pristine Co(0001), ordered monolayer of the phosphonic acid C11H23O3P (R-PO(OH)2 → RPO3H* + ½ H2, R = undec-10-enyl), coverage 3.17 molecules nm⁻², 1 per surface cell by optB88-vdW on rev-vdW-DF2 geometries (remark: not checked against measurements; uncertain by about 0.2 μB) => change in the ferromagnetic slab's spin moment on coating 0.1 μB per molecule